Simulation summary

RPBE run on P substituting for Mo at the (112)[1-10] symmetric tilt grain boundary in C11b MoSi2, 1.22 solute atoms per nm² (remark: not checked against measurements) finished: lowest segregation energy relative to the same kind of site in bulk MoSi2 (negative if bound) = -2.28 eV